With HSE06 on r2SCAN+rVV10 geometries, we obtain for orthorhombic antipolar Hf0.5Zr0.5O2 (space group No. 61, Pbca) containing titanium on 6.25% of its cation sites (clamped to the polar phase's (001) plane at +2% biaxial strain, in its own lowest orientation, one quasi-random Hf15Zr15Ti2O64 cell) (remark: not checked against measurements) a highest filled level relative to the polar Pca21 film's (aligned at the anions) of -0.09 eV and a lowest empty level relative to the polar Pca21 film's (aligned at the anions) of -0.21 eV. Calculations on HfO2, tetragonal, S.G. P42/nmc, 6.25% of cation sites occupied by Ce (clamped to the polar phase's (001) plane at 0% biaxial strain, in its own lowest orientation, one quasi-random Hf30Ce2O64 cell) with HSE06 on r2SCAN+rVV10 geometries (remark: not checked against measurements) yield a highest filled level relative to the polar Pca21 film's (aligned at the anions) of -0.18 eV and a lowest empty level relative to the polar Pca21 film's (aligned at the anions) of 0.04 eV. Calculations on antipolar orthorhombic (Pbca) ZrO2 (clamped to the polar phase's (111) plane at +2% biaxial strain, in its own lowest orientation) with HSE06 on r2SCAN+rVV10 geometries (remark: not checked against measurements) yield a highest filled level relative to the polar Pca21 film's (aligned at the anions) of -0.07 eV and a lowest empty level relative to the polar Pca21 film's (aligned at the anions) of -0.26 eV. With HSE06 on r2SCAN+rVV10 geometries, we obtain for orthorhombic antipolar HfO2 (space group No. 61, Pbca) containing silicon on 6.25% of its cation sites (clamped to the polar phase's (001) plane at -2% biaxial strain, in its own lowest orientation, one quasi-random Hf30Si2O64 cell) (remark: not checked against measurements) a highest filled level relative to the polar Pca21 film's (aligned at the anions) of 0.08 eV and a lowest empty level relative to the polar Pca21 film's (aligned at the anions) of -0.30 eV. Calculations on t-Hf0.5Zr0.5O2:Ca (P42/nmc) with 3.12% Ca on the cation sublattice and 1.56% charge-compensating V_O on the O sublattice (clamped to the polar phase's (111) plane at -1% biaxial strain, in its own lowest orientation, one quasi-random Zr16Hf15CaO63 cell) with HSE06 on r2SCAN+rVV10 geometries (remark: not checked against measurements; the tetragonal cell is distorted, and is tetragonal only on average) yield a highest filled level relative to the polar Pca21 film's (aligned at the anions) of -0.03 eV and a lowest empty level relative to the polar Pca21 film's (aligned at the anions) of 0.43 eV. Calculations on monoclinic (P21/c) Hf0.5Zr0.5O2 (clamped to the polar phase's (001) plane at +3% biaxial strain, in its own lowest orientation, one quasi-random Hf16Zr16O64 cell) with HSE06 on r2SCAN+rVV10 geometries (remark: not checked against measurements) yield a highest filled level relative to the polar Pca21 film's (aligned at the anions) of 0.04 eV and a lowest empty level relative to the polar Pca21 film's (aligned at the anions) of -0.29 eV. With HSE06 on r2SCAN+rVV10 geometries, we obtain for Mg-substituted m-phase Hf0.5Zr0.5O2 (P21/c) with a Mg cation fraction of 3.12% and a compensating O-vacancy fraction of 1.56% (clamped to the polar phase's (001) plane at +2% biaxial strain, in its own lowest orientation, one quasi-random Zr16Hf15MgO63 cell) (remark: not checked against measurements) a highest filled level relative to the polar Pca21 film's (aligned at the anions) of 0.08 eV and a lowest empty level relative to the polar Pca21 film's (aligned at the anions) of 0.26 eV.